DFT results

* K2SnH6 [Fm-3m]: MACE-MPA-0 (machine-learned potential) isotropic aggregate VP 2.839 km s⁻¹, polycrystalline shear wave velocity 1.415 km s⁻¹, Debye temperature ΘD from the average sound velocity 188.7 K
* Be3ZnCd2S4Se2 [P1]: HSE06 isotropic aggregate VP 5.324 km s⁻¹, polycrystalline shear wave velocity 2.893 km s⁻¹, Debye temperature ΘD from the average sound velocity 358.7 K
* cubic Ir1 Mg1 Ru1 Ti1 [F-43m, cubic]: PET-MAD-S 1.6 (machine-learned potential) isotropic aggregate VP 5.286 km s⁻¹, polycrystalline shear wave velocity 2.932 km s⁻¹, Debye temperature ΘD from the average sound velocity 398.9 K
* tetragonal ordered In0.25Al0.5Ga0.25Sb [I-4, tetragonal]: PET-OMAD-S+D3(BJ) (machine-learned potential) isotropic aggregate VP 4.126 km s⁻¹, polycrystalline shear wave velocity 2.251 km s⁻¹, Debye temperature ΘD from the average sound velocity 242.7 K
* L21 ZrCu2In, 6 GPa: PET-OMAD-S (machine-learned potential) isotropic aggregate VP 4.949 km s⁻¹, polycrystalline shear wave velocity 2.480 km s⁻¹, Debye temperature ΘD from the average sound velocity 334.0 K
* Sc6NiRu2Ir3 [C2/m]: PBEsol (remark: doubtful: it relaxed to a cell whose proportions differ from the given one's by over 8%) isotropic aggregate VP 5.283 km s⁻¹, polycrystalline shear wave velocity 2.841 km s⁻¹, Debye temperature ΘD from the average sound velocity 375.3 K
* MgZrIrCu [F-43m]: PET-OMat-S (machine-learned potential) isotropic aggregate VP 4.472 km s⁻¹, polycrystalline shear wave velocity 2.085 km s⁻¹, Debye temperature ΘD from the average sound velocity 274.4 K
* Ag3NbSe4 [P-43m]: PET-OMat-S (machine-learned potential) isotropic aggregate VP 2.644 km s⁻¹, polycrystalline shear wave velocity 1.397 km s⁻¹, Debye temperature ΘD from the average sound velocity 149.0 K